{"formula": "Ti3TaCo2", "sg": "P4/mmm", "xc": "r²SCAN", "reflectivity (450 nm) [%]": 53, "reflectivity (550 nm) [%]": 51, "reflectivity (633 nm) [%]": 53, "reflectivity (650 nm) [%]": 54}
{"formula": "tetragonal ZrMn2F8", "sg": "I-4", "xc": "HSE", "calculated E_gap [eV]": 5.87}
{"formula": "CaYNi2", "sg": "Amm2", "xc": "r²SCAN", "enthalpy of formation [eV atom⁻¹]": -0.20}
{"formula": "orthorhombic Sm4O4Se3", "sg": "Amm2", "xc": "r²SCAN", "electron m* (∥ a) [m_0]": 0.089, "effective mass of electrons along the crystallographic b axis [m_0]": 1.8, "me*[001] [m_0]": 4.0}